Simulation summary

Q: What does HISS give for interstitial W in monoclinic HfO2 [P21/c] (net spin 1 μB at charge +5 and 0 μB at charge +4) (remark: the spin is unsure; an unsure charge correction; such values missed their lab check)?
A: The free-to-bound emission linewidth at 0 K (electron capture in charge state +5) is 0.51 eV.

Task: estimate the DD-r2SCAN result for the (Zn$_{Si}$–Zn$_{Si}$) defect complex in Si (total magnetic moment 2 μB for q = 0 and 1 μB for q = -1) (remark: the spin is unsure; such values missed their lab check).
Answer: free-to-bound emission linewidth at 0 K (electron capture in charge state 0) 0.07 eV and luminescence band width at 0 K for capture of a hole by the defect with charge -1 0.08 eV

Q: What does DD-r2SCAN give for the (Mg$_{Si}$–H$_{i}$) defect complex in 4H-SiC (at the k site of Si, total magnetic moment 1 μ_B for q = 0 and 0 μ_B for q = -1) (remark: such values missed their lab check)?
A: The free-to-bound emission linewidth at 0 K (electron capture in charge state 0) is 0.42 eV and the luminescence band width at 0 K for capture of a hole by the defect with charge -1 is 0.32 eV.